DFT-r2SCAN predicts that HfZr3C2 (space group P-3m1) has a work function of the lowest termination of the easiest face at the C-rich limit of 3.85 eV.